Simulation summary

near-interface V_O–F complex for SiO2 on polar-face 4H-SiC, 0.7 Å from interface 2 on the amorphous SiO2 side, C-face (000-1) 4H-SiC/SiO2 interface
functional: HSE06
remark: one site in one model; its depth differs with its charge; not checked against measurements
binding energy (positive if bound) relative to interstitial F 7.3 Å into the 4H-SiC (Fermi level at the VBM of 4H-SiC): 4.36 eV
binding energy (positive if bound) relative to interstitial F 7.3 Å into the 4H-SiC (Fermi level at mid-gap of 4H-SiC): 4.99 eV
binding energy (positive if bound) relative to interstitial F 7.3 Å into the 4H-SiC (Fermi level at the CBM of 4H-SiC): 4.75 eV